a mean-field microkinetic model on RPBE//rev-vdW-DF2 (worse than guessing on published processes) run on thermal ALD of Al3Sc on Al/Sc-terminated Al3Sc(111) from Sc(Me-amd)Cp2, then Al(CH3)3, doses: 10 Pa for 2 s then 100 Pa for 10 s, with 5 s purges, Me-amd: N,N'-dimethylacetamidinate (remark: this model missed its lab check; the model has no sink for the precursor's carbon, so any that stays limits growth; no growth of Al3Sc, with solid C favoured; that may be false, as this functional puts deposition too far uphill; not yet steady) finished: net areal density of Al atoms added per cycle at 200 °C = 0.00 atoms/nm², net areal density of Sc atoms added per cycle at 200 °C = 0.00 atoms/nm²
a mean-field microkinetic model on rev-vdW-DF2 (worse than guessing on published processes) run on thermal ALD of TiAl on Al-terminated γ-TiAl(110) from TiCpCl3, then Al(CH3)3, doses: 10 Pa for 2 s then 100 Pa for 10 s, with 5 s purges (remark: this model missed its lab check; the model has no sink for the precursor's carbon, so any that stays limits growth; the cycles deposit an excess of the co-reactant's metal, with solid C favoured; the co-reactant alone keeps depositing its own metal) finished: net areal density of Al atoms added per cycle at 400 °C = 2.5 atoms/nm², net areal density of Ti atoms added per cycle at 400 °C = 0.0071 atoms/nm²
a mean-field microkinetic model on rev-vdW-DF2 (worse than guessing on published processes) run on thermal ALD of NiAl on Al/Ni-terminated NiAl(110) from Ni(CH2CHCH2)Cp, then AlCl3, then H2, doses: 10 Pa for 2 s then 100 Pa for 10 s then 100 Pa for 10 s, with 5 s purges (remark: this model missed its lab check; the model has no sink for the precursor's carbon, so any that stays limits growth; self-limited growth, off the film's composition) finished: net areal density of Al atoms added per cycle at 300 °C = 0.19 atoms/nm², net areal density of Ni atoms added per cycle at 300 °C = 0.36 atoms/nm², net areal density of Al atoms added per cycle at 400 °C = 0.16 atoms/nm², net areal density of Ni atoms added per cycle at 400 °C = 0.48 atoms/nm²
a mean-field microkinetic model on optB88-vdW//rev-vdW-DF2 (worse than guessing on published processes) run on thermal CoAl ALD (starting surface: Al/Co-terminated CoAl(110), dose order: Co(acac)2, AlI3, H2), doses: 10 Pa for 2 s then 100 Pa for 10 s then 100 Pa for 10 s, with 5 s purges, acac: acetylacetonate (remark: this model missed its lab check; the model has no sink for the precursor's carbon, so any that stays limits growth; no growth of CoAl, with solid Al2O3 favoured; that may be false, as this functional puts deposition too far uphill; not yet steady) finished: net areal density of Al atoms added per cycle at 300 °C = 0.011 atoms/nm², net areal density of Co atoms added per cycle at 300 °C = 0.011 atoms/nm²
a mean-field microkinetic model on r²SCAN+rVV10//rev-vdW-DF2 (worse than guessing on published processes) run on IrAl film growth on IrAl(110) (Al/Ir termination) from IrCl(CO)3–Al(N(CH3)2)3–H2 thermal ALD cycles, doses: 10 Pa for 2 s then 100 Pa for 10 s then 100 Pa for 10 s, with 5 s purges (remark: this model missed its lab check; growth from the precursor alone may be false; the model has no sink for the precursor's carbon, so any that stays limits growth; saturation is unsure, as dense layers rebuild the surface; self-limited growth, off the film's composition, with solid C favoured) finished: net areal density of Al atoms added per cycle at 200 °C = 0.96 atoms/nm², net areal density of Ir atoms added per cycle at 200 °C = 15 atoms/nm²
a mean-field microkinetic model on r²SCAN+rVV10//rev-vdW-DF2 (worse than guessing on published processes) run on thermal AB-cycle ALD of Al3Ti (A = TiI4, B = AlH(CH3)2) on Al-terminated Al3Ti(110), doses: 10 Pa for 2 s then 100 Pa for 10 s, with 5 s purges (remark: this model missed its lab check; saturation is unsure, as dense layers rebuild the surface; self-limited growth, off the film's composition) finished: net areal density of Al atoms added per cycle at 100 °C = 13 atoms/nm², net areal density of Ti atoms added per cycle at 100 °C = 2.0 atoms/nm²
a mean-field microkinetic model on r²SCAN+rVV10//rev-vdW-DF2 (worse than guessing on published processes) run on thermal ALD RuAl film deposited on the Al-terminated RuAl(100) substrate by dosing RuH2(PF3)4 before Al(CH3CH(CH2)CH3)3 in each cycle, doses: 10 Pa for 2 s then 100 Pa for 10 s, with 5 s purges (remark: this model missed its lab check; growth from the precursor alone may be false; no growth of RuAl, with solid AlP favoured; that may be false, as this functional puts deposition too far uphill; the co-reactant alone keeps depositing its own metal) finished: net areal density of Al atoms added per cycle at 200 °C = 0.43 atoms/nm², net areal density of Ru atoms added per cycle at 200 °C = 0.00 atoms/nm²
a mean-field microkinetic model on r²SCAN+rVV10//rev-vdW-DF2 (worse than guessing on published processes) run on thermal ALD of RhAl on Al/Rh-terminated RhAl(110) from [RhCl(CO)2]2, then Al(N(CH3)2)3, then H2, doses: 10 Pa for 2 s then 100 Pa for 10 s then 100 Pa for 10 s, with 5 s purges (remark: this model missed its lab check; growth from the precursor alone may be false; the model has no sink for the precursor's carbon, so any that stays limits growth; unlimited, CVD-like growth from an endless supply of gas, off the film's composition; the amount may depend on the film's assumed reach; the co-reactant alone keeps depositing its own metal) finished: net areal density of Al atoms added per cycle at 400 °C = 320 atoms/nm², net areal density of Rh atoms added per cycle at 400 °C = 110 atoms/nm²